r2SCAN predicts that cubic CoNiCuSi (F-43m, no. 216) has an imaginary part of the interband dielectric function at 0.5 eV of 32, an imaginary part of the interband dielectric function at 0.75 eV of 23, an imaginary part of the interband dielectric function at 1 eV of 28, an imaginary part of the interband dielectric function at 1.25 eV of 32, an imaginary part of the interband dielectric function at 1.5 eV of 28 and an imaginary part of the interband dielectric function at 2 eV of 14.
r2SCAN predicts that LaHfIr2Zn (I-4m2) has an imaginary part of the interband dielectric function at 3 eV of 15 and an imaginary part of the interband dielectric function at 5 eV of 8.2.
r2SCAN predicts that monoclinic Sr2Ag2Sn (C2/c, no. 15) has an imaginary part of the interband dielectric function at 0.5 eV of 28, an imaginary part of the interband dielectric function at 0.75 eV of 41, an imaginary part of the interband dielectric function at 1 eV of 39, an imaginary part of the interband dielectric function at 1.25 eV of 38, an imaginary part of the interband dielectric function at 1.5 eV of 25 and an imaginary part of the interband dielectric function at 2 eV of 17.
r2SCAN gives tetragonal Hf2TiP2 (P4/mbm, no. 127) an imaginary part of the interband dielectric function at 0.5 eV of 84, an imaginary part of the interband dielectric function at 0.75 eV of 62, an imaginary part of the interband dielectric function at 1 eV of 46, an imaginary part of the interband dielectric function at 1.25 eV of 33, an imaginary part of the interband dielectric function at 1.5 eV of 22 and an imaginary part of the interband dielectric function at 2 eV of 16.